First-principles data

According to GGA-PBEsol, a neutral Na-on-K antisite in KNa2Ag3P2 (R-3m) (32-atom cell, from the pure elements) has an energy of formation of 0.5 eV.
At the HSE level, the neutral point defect In$_\text{Ca}$ in Ca$_3$CoIn$_3$Sn$_2$ (P$\bar{6}$2m) (27-atom cell, from the pure elements) (remark: doubtful: it includes the strain energy of another functional's geometry) shows an energy of formation of 0.8 eV.
According to GGA-PBEsol, the neutral point defect Sc$_\text{La}$ in AgGaLaSc (F$\bar{4}$3m) (32-atom cell, from the pure elements) has an energy of formation of -0.3 eV.
According to DFT-LDA, the neutral point defect N$_\text{i}$ in SSc$_2$ (P6$_3$mc) (24-atom cell, Sc-rich) (remark: doubtful: it includes the strain energy of another functional's geometry) has an energy of formation of -4.5 eV.